Calculated properties

GdCuO2 [R-3m] by r2SCAN => largest atomic magnetic moment 6.86 Bohr magnetons, saturation magnetization 0.00 T, energy by which FM order is favored over the best competing order -4 meV per magnetic atom
In2GeTe [I-42d] by r2SCAN+rVV10 => cell volume per atom 32.2 A^3/atom
MnFeN [Pmn21] by r2SCAN => net magnetic moment μ 0.00 μB/atom
Mo2ReO8 [C2/m] by r2SCAN+U => cell volume per atom 15.2 A^3/atom